Computed values

According to SevenNet-0 (machine-learned potential), Ga4Al2P3Sb3 (P-4m2, #115) (ε_[110] = +2.4%, uniaxial) has a volume of 25.0 Å³/atom. According to PET-OMat-S (machine-learned potential), ordered ZnS0.5Se0.5 (P3m1, #156) (P3m1 ordering, 25% unlike pairs) has a volume of 21.9 Å³/atom.